DFT results

formula & symmetry & system & method & remark & surface energy [J/m2] \\
\hline
SnAg₅Sc₆(0 0 1) surface & No. 71 & thickness t = 21.7 Å & DFT-PBEsol & - & 1.29 \\
W₄Nb₃(101̄1) surface & No. 166 & thickness t = 7.7 Å & mBEEF & doubtful: it includes the strain energy of another functional's geometry & 3.40 \\
SnInPd₄Ca₂(101̄0) surface & No. 164 & thickness t = 7.9 Å & DFT-r2SCAN & - & 1.17 \\
WMoSiGe3 & Cm & (010) surface, 6.5 Å film & DFT-r2SCAN & - & 2.27 \\
B₅P₂AsSb₂(1 0 0) surface & No. 5 & thickness t = 11.5 Å & PET-MAD-S 1.6 (machine-learned potential) & - & 1.96 \\
Al₂Ga₃As₂Sb₃(1 0 0) surface & No. 119 & thickness t = 6.3 Å & DFT-PBEsol & doubtful: the cells may differ in a second way, such as a distortion that only some of them made, so their differences needn't come from the stated change & 0.66 \\
RhCa₂(1 0 1) surface & No. 140 & thickness t = 11.5 Å & optB86b-vdW & doubtful: it includes the strain energy of another functional's geometry & 0.85 \\
TaCs₃O₄(1 0 0) surface & No. 121 & thickness t = 9.2 Å & DFT-r2SCAN & - & 0.35 \\
SrMg6La5 & Immm & (001) surface, 8.4 Å film & DFT-r2SCAN & - & 0.84 \\
Al₃Co(1 0 0) surface & No. 136 & thickness t = 6.2 Å & DFT (LDA) & doubtful: it includes the strain energy of another functional's geometry & 2.16 \\
Co₅Zr₄Sc(1 1 0) surface & No. 123 & thickness t = 8.9 Å & DFT-PBEsol & - & 1.69 \\
TaTi(1 0 0) surface & No. 65 & thickness t = 4.6 Å & r2SCAN+SOC & doubtful: it includes the strain energy of another functional's geometry & 2.22 \\